Simulation summary

Crystal, Space group, System, Method, Remark, Result
amorphous Si3N4 surface terminated with 4.3 NH2 and 4.3 NH groups per nm², -, "band of the antisymmetric N-H stretch of hydrogen-bonded NH2 bonded to Si (one mode per cell) at the reacting site after the step N-H* + SiMe3(NMe2) → N-SiMe3* + HNMe2, cell area 1.2 nm²", rev-vdW-DF2, "one small patch, and a learned potential made the glass; the product may have lower forms", average length of the bonds undergoing the stretching vibration 1.020 Å
amorphous In-Ga-Zn oxide (In:Ga:Zn = 2:3:1), -, "Zn atom (bonded to 4 O; 3.40 Å from the defect) at interstitial H (charge -1; as a hydroxyl; nearest metals Ga at 2.6 Å, Ga at 2.6 Å, Ga at 2.8 Å, Ga at 3.4 Å and Zn at 3.4 Å)", HSE06 on r2SCAN geometries, "such values missed their lab check; a learned potential made the glass; it may ionize in a larger cell; metals trap two of the electrons, and in HSE06 such forms are almost never as stable as charge +1", nuclear quadrupole coupling constant C_Q of ⁶⁷Zn 17.3 MHz
an antiparallel bilayer of boron phosphide in Ab Ba stacking, -, "sites lettered from the bottom, anions in capitals", LDA, not checked against measurements, interlayer gap Δz between the interfacial atomic planes 3.985 Å; layer-breathing mode (LBM) frequency for rigid layers 53.4 cm⁻¹
GaAlSb2, P-4m2, "interstitial Zn, an ordered alloy", DD-RSH-CAM, a further charge may be stable; a lower state may be missing; this method missed its lab check, max. stable charge state q 1 e; q_min (lowest stable charge state) 0.00 e
amorphous In-Ga-Zn oxide (In:Ga:Zn = 2:1:3), -, "Ga atom (bonded to 5 O at 1.87 to 2.06 Å), defect-free, quenched sample 6", r2SCAN, such values missed their lab check; a learned potential made the glass, ⁷¹Ga quadrupolar coupling constant C_Q -12.5 MHz; asymmetry parameter η of the electric field gradient tensor 0.20
a shorted capacitor of tetragonal (P4mm) PbZr0.5Ti0.5O3 (001) between Au(001) electrodes, -, "17 cation planes thick, ending in PbO, ordered alloy, fcc Au strained to fit the film, abrupt single-domain model", PBEsol on r2SCAN+rVV10 geometries, not checked against measurements, out-of-plane electric field E_film (negative if opposed to the polarization P) -3.2 MV/cm
clean (11-20) surface of GaN, -, "reaction Ge (adatom) + Ga (top layer) → Ge (top layer) + Ga (adatom) (an adatom's exchange into the top layer), 1.14 nm² surface cell", RPBE//r2SCAN+rVV10, not checked against measurements, "kinetic barrier, largest minimum-to-TS energy rise 1.07 eV; E_a,rev (largest minimum-to-saddle rise) 1.59 eV"
"amorphous mixed oxide of indium, gallium and zinc in the atomic proportions 1:4:1", -, "O atom (neighbours Ga at 1.98 Å (which has 6 O), Ga at 1.99 Å (4 O), In at 2.12 Å (4 O), In at 2.20 Å (5 O); 2.56 Å from the defect) at an O vacancy holding one H (charge 0; as H on metal; the missing O was bonded to 1 In and 2 Ga; nearest metals Ga at 1.7 Å, Ga at 2.1 Å, In at 3.0 Å, Ga at 3.2 Å and Ga at 3.3 Å)", HSE06 on r2SCAN geometries, a learned potential made the glass; it may ionize in a larger cell; this form is never the stable one in HSE06, local s spin magnetization inside the PAW sphere 0.012 electrons; p-orbital spin population in the atom's PAW sphere 0.066 electrons
TaN, P-62m, "interstitial C atom, energetically preferred kick-out site, C on the N site with the N atom pushed off-lattice, C coordinated by 5 Ta", r2SCAN, "rough, from a coarse k-mesh", defect relaxation volume 7.5 Å3
ordered Mg0.5Zn0.5Se, P-4m2, "Rh at the Mg position, ordered alloy", HSE06, -, "minimum Rh–Se interatomic distance in charge state +2 2.38 Å; Rh displacement from the ideal lattice site, charge state +2 0.02 Å; minimum Rh–Se interatomic distance in charge state +1 2.41 Å; Rh displacement from the ideal lattice site, charge state +1 0.02 Å; minimum Rh–Se interatomic distance in charge state 0 2.49 Å; Rh displacement from the ideal lattice site, charge state 0 0.01 Å"
"dehydrogenation of the ethyl ligand, Ru(C2H5)Cp(CO)2* → Ru(C2H4)Cp(CO)2* + H*, on Ru(10-15) bearing 8.9 CO per nm²", -, surface cell area 1.69 nm², rev-vdW-DF2, -, "d_TS(C-H), breaking bond 1.61 Å; magnitude of the TS imaginary frequency with the slab atoms held fixed 916 cm⁻¹; net adsorbate charge at the transition state from Bader analysis -0.63 e; zero-point energy correction to the forward activation energy -0.20 eV"
product complex of the gas-phase abstraction Mo((CH3)3CN)2Cl2 + H → Mo((CH3)3CN)2Cl + HCl, -, multiplicity: doublet, PW6B95-D3(BJ)//ωB97X-D3(BJ), not checked against measurements, 298 K enthalpy referenced to the isolated reactants -50.8 kJ/mol